First-principles data

Within r2SCAN-D4/SMD//B3LYP-D4, water attack on cluster-modeled AlN (AlF₂(H₂O)-NHAl(OH)₂(H₂O)) with Al-N bond rupture in aqueous solution (+3 explicit H2O, pure H2O, hydrolysis) (remark: this method missed its lab check; the metal has fewer neighbors than in many solids, so may react far more easily than its film; the metal may hold too few waters; ωB97M-V's barriers on metals are below measured ones; forms with a further bridge, which can be much lower, were left out) is found to have a ΔG‡(25 °C, largest rise from reactants or any earlier minimum) of 56.9 kJ mol⁻¹ and a log10(k_Eyring/s⁻¹) per bond at 25 °C in pure water of 2.8.
Within r2SCAN-D4/SMD//B3LYP-D4, water attack on cluster-modeled HfO₂ (HfF₃-OHf(OH)₃) with Hf-O bond rupture in aqueous solution (+3 explicit H2O, pure H2O, hydrolysis) (remark: this method missed its lab check; the metal has fewer neighbors than in many solids, so may react far more easily than its film; the metal may hold too few waters; ωB97M-V's barriers on metals are below measured ones; forms with a further bridge, which can be much lower, were left out) is found to have a ΔG‡(25 °C, largest rise from reactants or any earlier minimum) of 59.1 kJ mol⁻¹ and a log10(k_Eyring/s⁻¹) per bond at 25 °C in pure water of 2.4.
Si–Ge bond oxidation in SiH₂(OH)-GeH₃ (SiGe cluster model) by aqueous H₂SO₅ (3 more explicit waters, c(etchant) = 1 mol/L, etchant preassembled, oxidation in multiple steps) was studied in LC-ωPBE-D3(BJ)/SMD//B3LYP-D4 (remark: this method missed its lab check; a lower path may exist; ωB97M-V's barriers for Ge and SiGe are far above those from measured etch rates), where its ΔG‡(25 °C, largest rise from reactants or any earlier minimum) equals 109.2 kJ mol⁻¹ and its common logarithm of the transition-state theory (TST) rate per bond per second with 1 molar pre-associated etchant at 25 °C equals -6.3.
Within LC-ωPBE-D3(BJ)/SMD//B3LYP-D4, the aqueous cleavage of the Ga-As bond of Ga(OH)2(H2O)-AsH2 (a cluster model of GaAs) by HCl (3 further explicit waters, etchant at 1 mol/L, its parts already together, an alternative to the lowest path found, direct path with no adduct) (remark: this method missed its lab check; the metal has fewer neighbors than in many solids, so may react far more easily than its film; the metal may hold too few waters; ωB97M-V's barriers on metals are below measured ones) is found to have a ΔG‡(25 °C, largest rise from reactants or any earlier minimum) of 80.3 kJ mol⁻¹.
the cleavage of the Si–Si bond in the Si cluster model Si(SiH₃)F₂-SiH₃ by aqueous F⁻ (microsolvated by 2 extra waters, 1 mol/L etchant, associative route, not the most favorable path found) was studied in ωB97M-V/SMD//B3LYP-D4 (remark: this method missed its lab check; rough, as a constrained structure stands in for a saddle), where its ΔG‡(25 °C, largest rise from reactants or any earlier minimum) equals 60.8 kJ mol⁻¹.
Within ωB97M-V/C-PCM//B3LYP-D4, Si–N bond cleavage in water of the SiON model cluster Si(OSiH₃)(NH₂)₂–NHSiH₃ by HF with added H₃PO₄ (3 additional explicit water molecules, 1 M preassociated etchant, alternative associative pathway, not the lowest path found) (remark: this method missed its lab check; ωB97M-V's Si-N barriers are far below those from measured etch rates) is found to have a ΔG‡(25 °C, largest rise from reactants or any earlier minimum) of 53.8 kJ mol⁻¹.
Within ωB97M-V/SMD//B3LYP-D4, F⁻-induced Si–N bond scission in the SiCN model cluster SiF₃-N(CH₃)₂ in water (extra explicit waters: 3, etchant: 1 M, mechanism: associative) (remark: this method missed its lab check; rough, as its top isn't a saddle; ωB97M-V's Si-N barriers are far below those from measured etch rates) is found to have a ΔG‡(25 °C, largest rise from reactants or any earlier minimum) of 39.7 kJ mol⁻¹ and a per-bond log10 TST rate (rate in s⁻¹) for 1 M etchant at T = 25 °C of 5.8.
Within PBE0-D3(BJ)/SMD//B3LYP-D4, the breaking of the Si-N bond of the SiN_x model cluster Si(NHSiH₃)₂F-NHSiH₃ by the H₃PO₄/H₃O⁺ pair in water (3 additional explicit water molecules, 1 M preassociated etchant, alternative associative pathway, not the lowest path found) (remark: this method missed its lab check; ωB97M-V's Si-N barriers are far below those from measured etch rates) is found to have a ΔG‡(25 °C, largest rise from reactants or any earlier minimum) of 43.1 kJ mol⁻¹.